DFT results

Compound	Symmetry	System	Theory	Remark	Result
PtSeTe	P-3m1, No. 164	-	LDA	-	density of states within about 0.4 eV of the Fermi energy 0.357 states/eV per atom
YScCSe	R3m, No. 160	(11-20) slab, slab thickness = 8.9 Å	PBEsol	-	computed band gap Eg 0.43 eV
ordered Sr0.5Ca0.5Si2	P-3m1, No. 164	Na_{Ca} defect, 1 of 4 replaced	WC	-	density of states within about 0.4 eV of the Fermi energy 0.204 states/eV per atom
TiHfZrTaSe8	P2/m, No. 10	-	HSE06+D3(BJ)	-	computed band gap Eg 0.00 eV
palladium telluride (Pd3Te2)	Cmcm, No. 63	Cd_{Pd} defect (9-fold site), x_Cd = 5.56%	HSE06	-	density of states within about 0.4 eV of the Fermi energy 0.384 states/eV per atom
SrIn2P2	R-3m	Sn substituting for In, 1 in 14	HSE06	doubtful	energy of substitution 1.50 eV
Au-Ag-In compound Au6AgIn3	P21/m, No. 11	-	PET-OMAD-S (machine-learned potential)	without LO-TO splitting	highest Γ-point phonon frequency 174 cm-1
CdO	-	(101) film, about 10 Å thick, with Hg for the outermost Cd	HISS	-	E_vac − E_CBM 4.36 eV